optB88-vdW run on PtAuAg2 (R-3m), (11-20) surface, 7.0 Å film finished: vacuum work function = 4.6 eV
hybrid DFT (HSE06) run on Sc3RhNi2Sn3, thin film exposing the (10-10) face, about 13 Å thick, orientation given in the ordered crystal's axes, with hafnium in place of the outermost scandium finished: vacuum work function = 4.2 eV
DFT (r2SCAN) run on Sr2BiF2, thin film exposing the (101) face, slab thickness of about 8 Å, surface indexed in the ordered cell (remark: doubtful) finished: vacuum work function = 2.1 eV
DFT (LDA) run on monoclinic Zr4TaS10 (C2/m), nanosheet, layer number N = 1 finished: vacuum work function = 5.5 eV
hybrid DFT (HSE06) run on tetragonal Ru2ZnAl3 (P4/mmm), (101)-oriented surface, 8.7 Å thick film finished: vacuum work function = 3.8 eV
rVV10 run on tetragonal Cu2Bi2O2SSe (P4mm), nanosheet, layer number N = 1 (remark: doubtful) finished: vacuum work function = 5.8 eV
N12 run on Hf3Se2, neutral vacancy on the selenium sublattice in a sheet, periodic cell with 20 atoms finished: vacuum work function = 3.5 eV
DFT-PBEsol run on orthorhombic Co2Al (Cmmm), (100)-oriented surface, 6.0 Å thick film finished: vacuum work function = 4.9 eV
DFT (r2SCAN) run on hexagonal Hf2Mn3Fe (P6_3/mmc), (10-10)-oriented surface, 12.5 Å thick film finished: vacuum work function = 3.9 eV
DFT (r2SCAN) run on NbGeAs (P4/nmm), (100) surface, 7.1 Å film finished: vacuum work function = 4.4 eV
BEEF-vdW run on Fr2Ni3Te4 (Fmmm), (110) surface, 11.4 Å film finished: vacuum work function = 3.4 eV
DFT-PBEsol run on V3Mo, thin film exposing the (100) face, approx. thickness: 9 Å, orientation: {100} (parent cubic basis), substitution: Ta for outermost V finished: vacuum work function = 4.3 eV
DFT (r2SCAN) run on NbW2Mo2S10, neutral vacancy on the sulfur sublattice (next to 2 Mo and 1 W) in a sheet, periodic cell with 30 atoms (remark: doubtful) finished: vacuum work function = 5.8 eV
hybrid DFT (HSE06) run on orthorhombic Mg3PtPd (Cmcm), (110)-oriented surface, 8.8 Å thick film finished: vacuum work function = 3.6 eV
rVV10 run on rhombohedral MnGeTe3 (R-3), nanosheet, N = 2 layers (remark: doubtful: this method may have relaxed the cell to another structure than the given one) finished: vacuum work function = 4.6 eV
DFT-PBEsol run on VHfNbC3 (P3m1), (11-20) surface, 9.4 Å film finished: vacuum work function = 3.8 eV
BEEF-vdW run on tetragonal Pd4Cu (I4/mmm), (110)-oriented surface, 5.8 Å thick film finished: vacuum work function = 5.2 eV
hybrid DFT (HSE06) run on YbHg2, thin film exposing the (11-20) face, ca. 10 Å thick, outermost mercury exchanged for magnesium finished: vacuum work function = 3.7 eV
DFT-PBEsol run on tetragonal V4Ru4Ir5 (I4/m), (100)-oriented surface, 14.5 Å thick film finished: vacuum work function = 4.7 eV
hybrid DFT (HSE06) run on tetragonal Hf2ZrC3 (I4/mmm), (110)-oriented surface, 9.3 Å thick film finished: vacuum work function = 4.1 eV
DFT (r2SCAN) run on NiPt, thin film exposing the (001) face, ca. 8 Å thick, outermost nickel exchanged for iron finished: vacuum work function = 5.2 eV
vdW-DF2 run on Ir7Rh2 (P-31m), (11-20) surface, 9.4 Å film finished: vacuum work function = 5.2 eV
DFT (LDA) run on orthorhombic ZrMoN2 (Pnma), (010)-oriented surface, 4.5 Å thick film finished: vacuum work function = 3.5 eV
N12 run on tetragonal YPtAg2 (I4/mmm), (100)-oriented surface, 6.0 Å thick film finished: vacuum work function = 3.7 eV
MVS run on monoclinic AgAuS2 (C2/m), (010)-oriented surface, 5.4 Å thick film finished: vacuum work function = 5.4 eV
optB86b-vdW run on Fe3As (P63/mmc), (10-10) surface, 13.0 Å film finished: vacuum work function = 4.7 eV
DFT (r2SCAN) run on ScZr4Ru5 (P4/mmm), (110) surface, 4.6 Å film finished: vacuum work function = 4.1 eV
r2SCAN+rVV10 run on tetragonal Sc5Pt4Zn (P4/mmm), (101)-oriented surface, 13.0 Å thick film finished: vacuum work function = 4.0 eV
hybrid DFT (HSE06) run on Mg4Pt2Ga3, (100) film, about 14 Å thick (on the ordered crystal's own axes) finished: vacuum work function = 3.1 eV
hybrid DFT (HSE06) run on hexagonal KSrSb (P6_3/mmc), (10-10)-oriented surface, 5.0 Å thick film finished: vacuum work function = 3.4 eV
DFT (r2SCAN) run on FeCoPt4Ni2 (I4/mmm), (100) surface, 7.6 Å film finished: vacuum work function = 5.1 eV
DFT (r2SCAN) run on orthorhombic ZrTiN (Pmn2_1), (100)-oriented surface, 6.3 Å thick film finished: vacuum work function = 3.0 eV